Computed values

ZrTaCGe (P-6m2), in the HfZrCGe lattice | r2SCAN | mean distance to the nearest neighbour: 2.424 Å | mean distance from the Ta site to its 3 nearest neighbours: 2.239 Å
AgBa2AsO6 (I4/m), in the Ba2AgSbO6 lattice | HSE06 | mean distance to the nearest neighbour: 2.082 Å | mean distance from the As site to its 6 nearest neighbours: 1.892 Å
WC-type ruthenium monoboride, (11-20) biaxial strain, ε∥ = +3.6%, ε⊥ = 0 | r2SCAN | mean distance to the nearest neighbour: 2.225 Å | shortest distance from Ru to its first shell of neighbours: 2.225 Å | longest distance from Ru to its first shell of neighbours: 2.251 Å
kesterite-type CZTSe, (001) biaxial strain, ε∥ = +2%, ε⊥ = 0 | r2SCAN | mean distance to the nearest neighbour: 2.474 Å | shortest distance from Cu to its first shell of neighbours: 2.446 Å | longest distance from Cu to its first shell of neighbours: 2.454 Å
ordered Cd0.25Hg0.75Te (I-42m), shear strain of +4.5% between the [001] and [110] directions | r2SCAN | mean distance to the nearest neighbour: 2.835 Å | shortest distance from Cd to its first shell of neighbours: 2.829 Å | longest distance from Cd to its first shell of neighbours: 2.854 Å
Ag2Ru4WTa (C2/m), in the TaWRu4Ir2 lattice | r2SCAN | mean distance to the nearest neighbour: 2.726 Å | mean distance from the Ag site to its 12 nearest neighbours: 2.730 Å
V2YLaO8 (I-4), (100) biaxial strain, ε∥ = -3%, ε⊥ = 0 | r2SCAN | mean distance to the nearest neighbour: 1.819 Å | shortest distance from O to its first shell of neighbours: 1.706 Å | longest distance from O to its first shell of neighbours: 1.711 Å
Fr5CuO2Te (P4/mmm), -3% biaxial strain in the (110) plane, other dimensions held | HSE06 | mean distance to the nearest neighbour: 2.707 Å | shortest distance from Cu to its first shell of neighbours: 1.786 Å | longest distance from Cu to its first shell of neighbours: 1.786 Å
PbGa2MgN4 (Pmm2), in the MgGa2SnN4 lattice | r2SCAN | mean distance to the nearest neighbour: 1.968 Å | mean distance from the Pb site to its 4 nearest neighbours: 2.154 Å
GaMn2AgTe4 (I-42m), in the AgZn2GaTe4 lattice | r2SCAN | mean distance to the nearest neighbour: 2.640 Å | mean distance from the Mn site to its 4 nearest neighbours: 2.687 Å
ordered TiS0.5Se1.5 (C2/m), in the Hf2SSe3 lattice | rVV10 | mean distance to the nearest neighbour: 2.569 Å | mean distance from the Ti site to its 6 nearest neighbours: 2.606 Å
MgCaK2F6 (Fm-3m), in the Rb2CaMgF6 lattice | r2SCAN | mean distance to the nearest neighbour: 2.226 Å | mean distance from the K site to its 12 nearest neighbours: 3.001 Å
GaTe (R-3m), on the lattice of GaSe | HSE06+D3 | mean distance to the nearest neighbour: 2.478 Å | mean distance from the Te site to its 3 nearest neighbours: 2.573 Å
Zn3HgCd2Se6 (P3m1), in the Cd2HgZn3S6 lattice | r2SCAN | mean distance to the nearest neighbour: 2.407 Å | mean distance from the Se site to its 4 nearest neighbours: 2.449 Å
HfO2 (Pmn21), +1.12% shear strain between [100] and [010] | r2SCAN | mean distance to the nearest neighbour: 2.072 Å | shortest distance from O to its first shell of neighbours: 2.062 Å | longest distance from O to its first shell of neighbours: 2.301 Å
VSn3S7Te (P3m1), in the Sn3ZrS7Te lattice | rVV10 | mean distance to the nearest neighbour: 2.613 Å | mean distance from the V site to its 3 nearest neighbours: 2.394 Å
SrMgAu2 (P4/mmm), on the lattice of CaMgAu2 | r2SCAN | mean distance to the nearest neighbour: 2.909 Å | mean distance from the Sr site to its 14 nearest neighbours: 3.293 Å
ordered Mg0.5Cd0.5MoN2 (P-3m1), in the MgZnMo2N4 lattice | r2SCAN | mean distance to the nearest neighbour: 2.122 Å | mean distance from the Cd site to its 6 nearest neighbours: 2.321 Å
ZrLi2KCsTe4 (P2), in the CsKLi2ZrSe4 lattice | r2SCAN | mean distance to the nearest neighbour: 2.897 Å | mean distance from the Te site to its 3 nearest neighbours: 2.702 Å
ordered GaP0.25As0.5Sb0.25 (I-4), -3% uniaxial deformation along [110], cell otherwise fixed | HSE06 | mean distance to the nearest neighbour: 2.415 Å | shortest distance from As to its first shell of neighbours: 2.424 Å | longest distance from As to its first shell of neighbours: 2.477 Å
AsSI (arsenic sulfoiodide) (C2/m), in the SbSI lattice | r2SCAN+D3(BJ) | mean distance to the nearest neighbour: 2.485 Å | mean distance from the As site to its 3 nearest neighbours: 2.491 Å
PdLaSi (P-6m2), +2.4% uniaxial deformation along [1-100], cell otherwise fixed | r2SCAN | mean distance to the nearest neighbour: 2.738 Å | shortest distance from La to its first shell of neighbours: 3.276 Å | longest distance from La to its first shell of neighbours: 3.333 Å
AgBC4N4 (P-43m), -3% uniaxial strain along [001], other dimensions held | r2SCAN | mean distance to the nearest neighbour: 1.297 Å | shortest distance from C to its first shell of neighbours: 1.149 Å | longest distance from C to its first shell of neighbours: 1.149 Å
SnSi11 (P-4m2), in the GeSi11 lattice | r2SCAN | mean distance to the nearest neighbour: 2.348 Å | mean distance from the Sn site to its 4 nearest neighbours: 2.504 Å
Ta2CuSb3 (P-4m2), in the CuZr2Sb3 lattice | r2SCAN | mean distance to the nearest neighbour: 2.906 Å | mean distance from the Ta site to its 9 nearest neighbours: 2.987 Å
NaLaOTe (P4/nmm), in the LaNaOSe lattice | r2SCAN | mean distance to the nearest neighbour: 2.637 Å | mean distance from the Te site to its 4 nearest neighbours: 2.897 Å
Al2TaW (Cmmm), in the TiTaAl2 lattice | r2SCAN | mean distance to the nearest neighbour: 2.812 Å | mean distance from the W site to its 12 nearest neighbours: 2.845 Å
Au2S (Pn-3m), +1.6% uniaxial strain along [111], other dimensions held | HSE06 | mean distance to the nearest neighbour: 2.309 Å | shortest distance from S to its first shell of neighbours: 2.308 Å | longest distance from S to its first shell of neighbours: 2.312 Å
In3AlBa (I4mm), in the BaMgIn3 lattice | r2SCAN | mean distance to the nearest neighbour: 3.052 Å | mean distance from the Al site to its 5 nearest neighbours: 2.894 Å
zincblende boron nitride, (111) biaxial strain, ε∥ = +1%, ε⊥ = 0 | r2SCAN | mean distance to the nearest neighbour: 1.565 Å | shortest distance from N to its first shell of neighbours: 1.565 Å | longest distance from N to its first shell of neighbours: 1.578 Å
ordered Zn0.5Cd0.5SnP1.5Sb0.5 (P1), in the MgZnSn2P3Sb lattice | r2SCAN | mean distance to the nearest neighbour: 2.475 Å | mean distance from the Cd site to its 4 nearest neighbours: 2.616 Å
BAlAs2 (Pmm2), (001) biaxial strain, ε∥ = +3%, ε⊥ = 0 | HSE06 | mean distance to the nearest neighbour: 2.225 Å | shortest distance from As to its first shell of neighbours: 2.124 Å | longest distance from As to its first shell of neighbours: 2.475 Å